First-principles data

According to PBEsol on r2SCAN+rVV10 geometries, a superlattice of alternating rutile TiO2 and SiO2 layers in the (100) orientation (5 cation planes alternating with 1, zero external stress, symmetry P2/m, a, b, c directions of undistorted rutile) (remark: this method missed its lab check) has an a-axis high-frequency permittivity ε_∞ of 6.51, an optical dielectric constant along the b axis of 6.52 and an optical permittivity ε_∞ along c of 8.13.
According to rev-vdW-DF2, the surface reaction CH3I* → CH3* + I* on the Al-terminated γ-TiAl(110) surface has a C-I bond length in the transition state (breaking bond) of 2.64 Å, an imaginary frequency of the transition state (magnitude, rigid slab) of 365 cm^-1, a net Bader charge of the adsorbate at the transition state of -0.46 e and a zero-point energy contribution to the forward activation barrier of -0.06 eV.
At the r2SCAN+rVV10 level, NH3 adsorbed on a full inhibitor layer of acetic acid (bound by AcOH → C2H3O2* + ½ H2; 7.6 per nm²) on bare Ru(0001) (1.57 nm² cell) (remark: includes a rearrangement of the surface) shows a change in the surface-normal dipole moment per cell on adsorption, positive if its positive end is on the vacuum side of 0.12 e Å, an adsorption-induced change in work function, ΔW of -0.14 eV, an adsorption-energy ZPE correction of 0.19 eV and an adsorption entropy ΔS_ads at 250 °C and 1 bar, harmonic approximation of -175 J/(mol K).
At the rev-vdW-DF2 level, single K atom on freestanding pristine monolayer 1H-NbS2 (adsorption site, 48-atom periodic sheet) shows a Φ (atom side) of 4.73 eV.
At the PBE0-D3(BJ)//ωB97X-D3(BJ) level, the reaction ZrFCl2(g) + e⁻ → ZrFCl⁻(g) + Cl(g) (remark: not checked against measurements; a ground state's spin is unsure) shows a thermochemical threshold at 0 K of 4.19 eV.
At the r2SCAN+rVV10 level, the reaction Si3H8(g) → Si3H7* + H* (dissociative adsorption) at two neighbouring rebonded atoms at a step's foot (bare Si and bare Si) on otherwise H-passivated Si(001)-2×1 surface with rebonded SB steps (cell cross-section 4.73 nm² parallel to the surface) shows a Si-Si bond length of the newly formed bond in the product of 2.34 Å and a formed H-Si bond length in the final state (FS) of 1.49 Å.
According to r2SCAN+rVV10, orthorhombic Pca2₁ HfO2 ((111) film, -3% biaxial strain, single domain, axis 1 = long axis, axis 3 ∥ P (fluorite reference)) (remark: not checked against measurements) has a clamped-film piezoelectric coefficient d33,f along the film normal of -3.03 pm/V.
At the LAK on r2SCAN geometries level, a Zn atom (bonded to 3 O; to 4 O without the defect; 2.92 Å from the defect) at an O vacancy holding one H (charge +1; as H on metal; the missing O was bonded to 1 In and 2 Zn; nearest metals Zn at 1.8 Å, In at 2.2 Å, Zn at 2.9 Å, Ga at 3.1 Å and Ga at 3.2 Å) in a-InGaZnO4 at a low density of 5.24 g/cm³ (remark: such values missed their lab check; a learned potential made the glass) shows a ⁶⁷Zn quadrupole coupling constant (C_Q) of 53.8 MHz.
According to r²SCAN, B on Si's site next to a vacancy of Si in zinc-blende SiGe [F-43m] (an ordered alloy, in its lowest form at each charge) (remark: the spin is unsure; the pair may not be bound; not checked against measurements) has an E(-1/-2) - E_VBM of 0.62 eV, a pressure coefficient of the (-1/-2) transition level relative to the valence band maximum of -11 meV/GPa and a ∂(E_CBM − ε(-1/-2))/∂P of -7 meV/GPa.
At the r2SCAN-D4//ωB97X-D3(BJ) level, the gas-phase dissociative electron attachment e⁻ + PCl2(NHtBu) → PCl(NHtBu) + Cl⁻ (remark: not checked against measurements) shows a thermochemical threshold at 0 K of -0.15 eV.
According to ωB97X-D3(BJ), gaseous AlF3 (name: aluminium trifluoride) has a zero-point vibrational energy (ZPVE) of 0.210 eV.
At the RPBE//rev-vdW-DF2 level, CH3CHNH adsorbed on Rh(111) (remark: the same calculation in rev-vdW-DF2 missed its lab check) shows an energy of adsorption (negative = exothermic) of -0.51 eV and a ΔE_f (vs. CH4(g), NH3(g), H2(g)) of 2.40 eV.